{"compound": "Ta", "space_group": "Im-3m", "system": "interstitial H, under 1 bar of H2, if no compound forms", "method": "RPBE on rescaled r2SCAN geometries", "remark": "beyond the dilute limit, so only a formal value", "log10 of the solubility in H atoms per host atom (100 °C)": 0.1, "log10 of the solubility in H atoms per host atom (400 °C)": -1.2, "log10 of the solubility in H atoms per host atom (800 °C)": -1.9}
{"compound": "hexagonal titanium", "space_group": "#194", "system": "hydrogen in an interstitial position, under 1 bar of H2, if no compound forms", "method": "r2SCAN+rVV10 on rescaled r2SCAN geometries", "remark": "beyond the dilute limit, so only a formal value", "log10 of the solubility in H atoms per host atom (100 °C)": 4.3, "log10 of the solubility in H atoms per host atom (400 °C)": 0.9, "log10 of the solubility in H atoms per host atom (800 °C)": -0.6}
{"compound": "cubic tungsten", "space_group": "#229", "system": "hydrogen in an interstitial position, under 1 bar of H2, if no compound forms", "method": "r2SCAN+rVV10 on rescaled r2SCAN geometries", "log10 of the solubility in H atoms per host atom (100 °C)": -16.2, "log10 of the solubility in H atoms per host atom (400 °C)": -10.3, "log10 of the solubility in H atoms per host atom (800 °C)": -7.5}
{"compound": "TiAl", "space_group": "P4/mmm", "system": "interstitial H, under 1 bar of H2, if no compound forms", "method": "r2SCAN", "remark": "not checked against measurements; run without spin, though r2SCAN would give the crystal moments", "log10 of the solubility in H atoms per host atom (400 °C)": -2.7, "log10 of the solubility in H atoms per host atom (800 °C)": -3.0}
{"compound": "TaC", "space_group": "Fm-3m", "system": "interstitial H, under 1 bar of H2, if no compound forms", "method": "r2SCAN+rVV10 on rescaled r2SCAN geometries", "remark": "not checked against measurements", "log10 of the solubility in H atoms per host atom (100 °C)": -33.2, "log10 of the solubility in H atoms per host atom (400 °C)": -19.8, "log10 of the solubility in H atoms per host atom (800 °C)": -13.6}
{"compound": "cubic zirconium carbide", "space_group": "#225", "system": "hydrogen in an interstitial position, under 1 bar of H2, if no compound forms", "method": "r2SCAN+rVV10 on rescaled r2SCAN geometries", "remark": "not checked against measurements", "log10 of the solubility in H atoms per host atom (100 °C)": -11.9, "log10 of the solubility in H atoms per host atom (400 °C)": -8.0, "log10 of the solubility in H atoms per host atom (800 °C)": -6.2}